First-principles data

Q: What does GW (G₀W₀@r2SCAN) give for OsHCl6 (#12) (2 GPa)?
A: The theoretical E_gap is 1.72 eV.